Calculated properties

Si(100)-(2×1), with one Cl on each dimer atom, O atom (bonded to Ru, and to Si of the surface; one of 2 alike) of intact adsorbed RuO4, coverage 0.85 per nm²; r²SCAN+rVV10 (remark: at best metastable, as a reacted form is lower; a bond of the surface opens); length of the O–Ru bond: 1.91 Å; O(adsorbate)-Si(surface) bond distance: 1.70 Å; perpendicular height above the outermost heavy atom of the adsorbate-free substrate: -0.2 Å
Ru(0001) surface with a 1/4 ML p(2×2) oxygen adlayer in hcp hollow sites, surface O atom (bonded to Ru, and to Ti of the adsorbate; 0.8 Å above the adsorbate-free surface's top heavy atom) beside intact adsorbed TiCl4, surface concentration Γ = 0.99 nm⁻²; r²SCAN+rVV10 (remark: partly dissociated, with a bond stretched by over 18%; at best metastable, as a reacted form is lower; a bond of the surface opens); length of the O–Ru bond: 2.04 Å; surface–adsorbate O–Ti bond length: 1.71 Å